r2SCAN gives CaSc2Ga6 (P6/mmm) a colour CIELAB (L*) of 80, a colour CIELAB (a*) of 1, a colour CIELAB (b*) of 0.00 and a colour CIELAB (C*) of 1. r2SCAN predicts that Ta2Ni (Fmmm) has a colour CIELAB (L*) of 82, a colour CIELAB (a*) of 1, a colour CIELAB (b*) of 10 and a colour CIELAB (C*) of 10. r2SCAN gives CeIrSi2 (Cmcm) a colour CIELAB (L*) of 78, a colour CIELAB (a*) of 0.00, a colour CIELAB (b*) of 11 and a colour CIELAB (C*) of 11. r2SCAN predicts that Pt2GaAl3 (Pmc21) has a colour CIELAB (L*) of 76, a colour CIELAB (a*) of 3, a colour CIELAB (b*) of -1 and a colour CIELAB (C*) of 3. r²SCAN+rVV10 gives La6PtSe3S2 (C2/m) a colour CIELAB (L*) of 51, a colour CIELAB (a*) of 25, a colour CIELAB (b*) of 4 and a colour CIELAB (C*) of 25. r²SCAN+rVV10 gives Ca2Sc2Bi2As (I4/mmm) a colour CIELAB (L*) of 69, a colour CIELAB (a*) of 0.00, a colour CIELAB (b*) of -6 and a colour CIELAB (C*) of 6. r2SCAN gives Pd3PtAg3 (R-3) a colour CIELAB (L*) of 82, a colour CIELAB (a*) of 0.00, a colour CIELAB (b*) of 4 and a colour CIELAB (C*) of 4. r2SCAN gives Ni2RhPdSi2 (P4mm) a colour CIELAB (L*) of 77, a colour CIELAB (a*) of 0.00, a colour CIELAB (b*) of 2 and a colour CIELAB (C*) of 2. r2SCAN predicts that Er2Ni2Sn (P4/mbm) has a colour CIELAB (L*) of 79, a colour CIELAB (a*) of 2, a colour CIELAB (b*) of 3 and a colour CIELAB (C*) of 3. r2SCAN predicts that PdPt4Sb2 (P4/mmm) has a colour CIELAB (L*) of 82, a colour CIELAB (a*) of -2, a colour CIELAB (b*) of 2 and a colour CIELAB (C*) of 3. r2SCAN predicts that CaPdSn2 (P21/m) has a colour CIELAB (L*) of 75, a colour CIELAB (a*) of 0.00, a colour CIELAB (b*) of 1 and a colour CIELAB (C*) of 1. r2SCAN gives SrPt4Si12 (Im-3) a colour CIELAB (L*) of 72, a colour CIELAB (a*) of 2, a colour CIELAB (b*) of -1 and a colour CIELAB (C*) of 3.